With r²SCAN+rVV10, we obtain for Al1 Se1 Si1 (R-3m) a formation energy per atom of -0.6 eV/atom.
With BEEF-vdW, we obtain for In1 Se2 Y1 (R3m) a formation energy per atom of -1.3 eV/atom.